Calculated properties

When the ZnAgPt2Sc4(11-20) surface in R-3m (film thickness 9.3 Å) is calculated with HSE06 hybrid DFT (remark: doubtful: it includes the strain energy of another functional's geometry), the surface energy is 1.28 J/m².
When the MoUC2(001) surface in Pnma (film thickness 11.0 Å) is calculated with PET-OMat-S (machine-learned potential), the surface energy is 2.71 J/m².
We ran rev-vdW-DF2 on the AgZrHf(110) surface in I4mm (film thickness 6.8 Å) (remark: doubtful: it includes the strain energy of another functional's geometry) and found that its surface energy is 2.03 J/m².
We ran DFT-LDA on the InAg3Au(11-20) surface in R3m (film thickness 10.4 Å) (remark: doubtful: it includes the strain energy of another functional's geometry) and found that its surface energy is 1.16 J/m².
When the CoIr5(10-10) surface in P-62m (film thickness 12.1 Å) is calculated with MACE-MPA-0 (machine-learned potential) (remark: not the ground state), the surface energy is 2.83 J/m².
We ran vdW-DF3-opt2 on the Ta2ZnO6(100) surface in P4_2/mnm (film thickness 4.7 Å) (remark: doubtful: it includes the strain energy of another functional's geometry) and found that its surface energy is 1.14 J/m².
We ran HSE06 hybrid DFT on the NiZrSi2(001) surface in Cmcm (film thickness 5.7 Å) (remark: doubtful: it includes the strain energy of another functional's geometry) and found that its surface energy is 1.73 J/m².
When the ordered Cd0.25Zn0.75S(11-20) surface in R3m (film thickness 3.9 Å) is calculated with PET-OMAD-S+D3(BJ) (machine-learned potential), the surface energy is 0.60 J/m².
We ran DFT-LDA on the HfB12(001) surface in Fm-3m (film thickness 7.3 Å) and found that its surface energy is 4.18 J/m².
We ran PET-OMat-S (machine-learned potential) on the Sn2Rh2Ce(100) surface in P4/nmm (film thickness 4.4 Å) and found that its surface energy is 0.61 J/m².
When the (110) surface of Li3SbO4 in P2/c (7.6 Å film) is calculated with r2SCAN meta-GGA, the surface energy is 1.73 J/m².
When the Ag6CaSr2(10-10) surface in P6/mmm (film thickness 21.2 Å) is calculated with SCAN+rVV10 (remark: doubtful: it includes the strain energy of another functional's geometry), the surface energy is 0.88 J/m².